Computed values

Formula, Symmetry, Theory, Result
Cs3MoBr7, Cm, r2SCAN+U+rVV10, hole effective mass along the b axis 2.0 m₀; hole mass 6° off the a-axis 3.3 m₀; hole effective mass at 6° from the normal to the ab plane 11 m₀
ordered AgBr1.5Cl0.5, "Pm, No. 6", r2SCAN+rVV10, volume 26.4 Å³ per atom
SnZrSb, "P4/nmm, No. 129", r2SCAN, "ħω_p (intraband, unscreened) 4.38 eV; minimum unscreened plasma energy over polarizations 2.15 eV; lowest plasmon excitation energy 16.14 eV; solar absorptance of an opaque sample 50 %; daylight transmittance of a 10 nm film 23 %; width of the photon-energy range with hyperbolic dispersion 0.00 eV"
W6V5Ti, "Immm, No. 71", r2SCAN, average interband contribution to Im(ε) in the 800–2500 nm range 24
InZn2Hf2, "P4/mbm, No. 127", r2SCAN, abs(CQ) for Zn 16.5 MHz; maximum zinc nuclear quadrupole resonance (NQR) frequency 4.38 MHz; main component Vzz of the EFG tensor at In 1.60 ×10²¹ V/m²; η of the EFG at In 0.00; abs(CQ) for In 29.8 MHz; maximum indium nuclear quadrupole resonance (NQR) frequency 4.97 MHz
NaCsAsCl6, "P312, No. 149", r2SCAN+rVV10, electron occupation of the 5p subshell per cesium atom 6.0; normalized first moment of the occupied Cs 5p projected density of states about the VBM -6.95 eV; electron occupation of the 4s subshell per arsenic atom 1.7; normalized first moment of the occupied As 4s projected density of states about the VBM -10.70 eV; electron occupation of the 4p subshell per arsenic atom 2.3; electron occupation of the 3p subshell per chlorine atom 5.5
Rb2PuSnSe4, P2/m, r2SCAN+rVV10, formation energy relative to the convex hull 45 meV/atom; energy of cohesion 3.78 eV/atom; ρ 5.65 g/cm3; heat of formation with spin-orbit effects included -1.322 eV/atom
AlZnLa2, "Fm-3m, No. 225", r2SCAN, real part of the dielectric function at 633 nm -1.6; ε2 at 633 nm 24